Calculated properties

At the rVV10 level, trigonal Hf2 Se4 Te2 Zr1 (space group P3m1) (under an applied pressure of 2 GPa) shows an electronic density of states near the Fermi level (within about 0.2 eV) of 0.238 states/eV per atom.
According to LDA, hexagonal Ge1 Ti1 Zr1 (space group P-62m) has an electronic density of states near the Fermi level (within about 0.2 eV) of 0.656 states/eV per atom.
At the HSE06 level, tetragonal Pt3 V2 (space group I4/mmm) shows an electronic density of states near the Fermi level (within about 0.2 eV) of 0.448 states/eV per atom, a VRH shear modulus G of 130.9 GPa, a VRH-averaged elastic modulus E of 338.1 GPa, an elastic constant C11 of 575.1 GPa, an elastic constant C12 of 103.1 GPa and an elastic constant C13 of 161.1 GPa.
According to r²SCAN, monoclinic Hg2 Li1 O2 Se2 Tl1 (space group C2) has an electronic density of states near the Fermi level (within about 0.2 eV) of 0.065 states/eV per atom.
According to r²SCAN+rVV10, hexagonal C40 TiSi2 has an electronic density of states near the Fermi level (within about 0.2 eV) of 0.379 states/eV per atom.
According to PBEsol, orthorhombic B1 C1 Mo2 (space group Amm2) has an electronic density of states near the Fermi level (within about 0.2 eV) of 0.482 states/eV per atom, a mean Fermi velocity ⟨vF⟩ of 6.052 10⁵ m/s, a VRH shear modulus G of 137.5 GPa, a VRH-averaged elastic modulus E of 363.9 GPa, an isotropic Poisson ratio (VRH) of 0.323 and a polycrystalline longitudinal sound velocity of 7.640 km/s. In the lab, B1 C1 Mo2 (orthorhombic, Cmcm) shows a Young's modulus of 460 GPa.
According to LDA, tetragonal C1 Cu1 Rh2 Y1 (space group P4/mmm) has an electronic density of states near the Fermi level (within about 0.2 eV) of 0.707 states/eV per atom.
According to optB88-vdW, tetragonal C3 Ge2 Si5 (space group I-4m2) ((001) biaxial strain, ε = +0.8%) has an electronic density of states near the Fermi level (within about 0.2 eV) of 0.159 states/eV per atom.
At the HISS level, orthorhombic Cu1 O3 Sr2 (space group Immm) (ε_[001] = +1%, uniaxial) shows an electronic density of states near the Fermi level (within about 0.2 eV) of 0.084 states/eV per atom, a ΔE vs. the undeformed cell of 0.758 meV/atom and a uniaxial tensile stress (negative in compression) of 1.705 GPa.
According to rMS-RPBEl, PtPdAgIn (space group Pmmm) has an electronic density of states near the Fermi level (within about 0.2 eV) of 0.220 states/eV per atom and a mean Fermi velocity ⟨vF⟩ of 5.970 10⁵ m/s.
According to AM05, AuCu5 (space group P-62m) has an electronic density of states near the Fermi level (within about 0.2 eV) of 0.323 states/eV per atom.
At the v2-sregTM level, tetragonal Ga2 Ta1 Ti4 V1 (space group I4/mmm) ((001) biaxial strain, ε = +2%) shows an electronic density of states near the Fermi level (within about 0.2 eV) of 1.148 states/eV per atom, a degree of spin polarisation around EF of -23.32 % and a highest spin moment of any atom of 1.402 μB.
According to r²SCAN, YSn2N3 (space group I4/mmm) has an electronic density of states near the Fermi level (within about 0.2 eV) of 0.277 states/eV per atom.
According to AM05+SOC, tetragonal Cu1 Hf1 Zr1 (space group I4mm) has an electronic density of states near the Fermi level (within about 0.2 eV) of 0.554 states/eV per atom and a mean Fermi velocity ⟨vF⟩ of 3.816 10⁵ m/s.
According to OFR2, tetragonal Al1 Mo1 Zn2 (space group P4/mmm) (sheared by +4.5% between the [100] and [001] axes) has an electronic density of states near the Fermi level (within about 0.2 eV) of 0.613 states/eV per atom, a mean Fermi velocity ⟨vF⟩ of 3.452 10⁵ m/s, a ΔE vs. the undeformed cell of 9.526 meV/atom and a τ_shear of 4.755 GPa.
At the r²SCAN+D3(BJ) level, orthorhombic Ba2 Bi3 (space group Immm) ((001) biaxial strain, ε = +2%) shows an electronic density of states near the Fermi level (within about 0.2 eV) of 0.459 states/eV per atom, a ΔE vs. the undeformed cell of 7.857 meV/atom and a ⟨σ∥⟩ (tension positive) of 1.591 GPa.
At the PBEsol+SOC level, tetragonal Ag1 Cd2 Fe1 (space group P4/mmm) ((001) biaxial strain, ε = +3%) shows an electronic density of states near the Fermi level (within about 0.2 eV) of 0.591 states/eV per atom, a highest spin moment of any atom of 2.615 μB and a magnitude of the largest atomic orbital magnetic moment of 0.096 μB.
At the LDA (VWN) level, ZrSn2Te6 (space group P-31m) shows an electronic density of states near the Fermi level (within about 0.2 eV) of 0.957 states/eV per atom.
At the AM05 level, CsCl-type MnRh shows an electronic density of states near the Fermi level (within about 0.2 eV) of 0.799 states/eV per atom, a mean Fermi velocity ⟨vF⟩ of 4.019 10⁵ m/s, a degree of spin polarisation around EF of 75.37 % and a highest spin moment of any atom of 3.358 μB. Experimentally, MnRh (tetragonal CuAu (L1_0) type, P4/mmm) has an ordered moment of 2.3 μB (for Mn, 77 K, neutron diffraction).
According to PBEsol, Si2GeGa (space group Cm) has an electronic density of states near the Fermi level (within about 0.2 eV) of 0.226 states/eV per atom, a VRH shear modulus G of 34.59 GPa, a VRH-averaged elastic modulus E of 85.14 GPa, a free-carrier plasma energy averaged over all directions of 5.265 eV, a direction-averaged ρλ of 18.07 10⁻¹⁶ Ω m² and an isotropic Poisson ratio (VRH) of 0.231.
At the HSE06 level, YPd2Al3 (space group P6/mmm) (-1.5% biaxial strain in the (10-10) plane) shows an electronic density of states near the Fermi level (within about 0.2 eV) of 0.362 states/eV per atom, a ΔE vs. the undeformed cell of 5.966 meV/atom and a ⟨σ∥⟩ (tension positive) of -3.884 GPa.
According to rev-vdW-DF2, tetragonal Au3 In1 Sb2 (space group I4/mmm) (sheared by +3.6% between the [100] and [001] axes) has an electronic density of states near the Fermi level (within about 0.2 eV) of 0.463 states/eV per atom, a ΔE vs. the undeformed cell of 0.311 meV/atom and a τ_shear of 0.137 GPa.
At the WC level, fluorite-type PtSn2 ((110) biaxial strain, ε = +1.2%) shows an electronic density of states near the Fermi level (within about 0.2 eV) of 0.366 states/eV per atom and a mean Fermi velocity ⟨vF⟩ of 8.628 10⁵ m/s.
At the SCAN level, MnSi2 (space group Fm-3m) shows an electronic density of states near the Fermi level (within about 0.2 eV) of 0.441 states/eV per atom, a mean Fermi velocity ⟨vF⟩ of 6.164 10⁵ m/s, a degree of spin polarisation around EF of -26.39 % and a highest spin moment of any atom of 2.063 μB.
At the LDA (VWN) level, tetragonal Au1 Ga1 Sr4 (space group P4/mmm) shows an electronic density of states near the Fermi level (within about 0.2 eV) of 0.911 states/eV per atom.
At the HSE06 level, Ag (space group R-3m) shows an electronic density of states near the Fermi level (within about 0.2 eV) of 0.242 states/eV per atom.
At the r²SCAN+rVV10 level, trigonal Mo3 S3 Se2 Te1 (space group P3m1) shows an electronic density of states near the Fermi level (within about 0.2 eV) of 0.393 states/eV per atom.
At the HSE06 level, monoclinic Al3 Rh2 Ti1 (space group Pm) shows an electronic density of states near the Fermi level (within about 0.2 eV) of 0.358 states/eV per atom.
According to r²SCAN, beta-Sn (space group I41/amd) has an electronic density of states near the Fermi level (within about 0.2 eV) of 0.444 states/eV per atom and a mean Fermi velocity ⟨vF⟩ of 13.21 10⁵ m/s.
At the PBEsol level, tetragonal Al1 Co1 Cu1 (space group P4/nmm) shows an electronic density of states near the Fermi level (within about 0.2 eV) of 0.721 states/eV per atom, a degree of spin polarisation around EF of -54.08 %, a VRH shear modulus G of 71.14 GPa, a VRH-averaged elastic modulus E of 186.7 GPa, an elastic constant C11 of 199.4 GPa and an elastic constant C12 of 153.9 GPa.
At the PBEsol+SOC level, orthorhombic Co1 Cu1 Pd1 (space group Imm2) shows an electronic density of states near the Fermi level (within about 0.2 eV) of 1.198 states/eV per atom, a highest spin moment of any atom of 1.807 μB and a magnitude of the largest atomic orbital magnetic moment of 0.099 μB.
At the WC level, tetragonal Ca1 Lu1 S2 (space group P4/mmm) (same cell size and shape as CaLaS2) shows an electronic density of states near the Fermi level (within about 0.2 eV) of 0.360 states/eV per atom and a mean Fermi velocity ⟨vF⟩ of 6.716 10⁵ m/s.